Compound & Space group & System & Theory & Result \\
\hline
Rb2ScInO4 & P2/m & temperature: 300, carriers: electrons, doping: 19 & AMSET in r2SCAN & AMSET thermopower at n = 10¹⁹ cm⁻³ and T = 300 K -141 μV K⁻¹ \\
sulvanite-type Cu3VTe4 & P-43m & temperature: 300, bands: hse06, carriers: electrons, doping: 19 & AMSET without the carriers' screening of phonons (r2SCAN's bands fitted to HSE06's, with spin-orbit coupling) & AMSET thermopower at n = 10¹⁹ cm⁻³ and T = 300 K -428 μV K⁻¹; (S²σ)_max (n-type, T = 300 K, AMSET) 38.1 μW/(cm K²); peak n-type ZT at 300 K with an assumed lattice thermal conductivity 0.74 \\
Mg2GeO4 & Imma & temperature: 300, bands: hse06, carriers: electrons, doping: 19 & AMSET (r2SCAN's bands fitted to HSE06's, with spin-orbit coupling) & AMSET thermopower at n = 10¹⁹ cm⁻³ and T = 300 K -140 μV K⁻¹; (S²σ)_max (n-type, T = 300 K, AMSET) 3.6 μW/(cm K²); peak n-type ZT at 300 K with an assumed lattice thermal conductivity 0.10 \\
Cd4ZnTe5 & I-4 & temperature: 300, bands: hse06, carriers: electrons, doping: 19 & AMSET (r2SCAN's bands fitted to HSE06's, with spin-orbit coupling) & AMSET thermopower at n = 10¹⁹ cm⁻³ and T = 300 K -79 μV K⁻¹; (S²σ)_max (n-type, T = 300 K, AMSET) 6.8 μW/(cm K²); peak n-type ZT at 300 K with an assumed lattice thermal conductivity 0.17 \\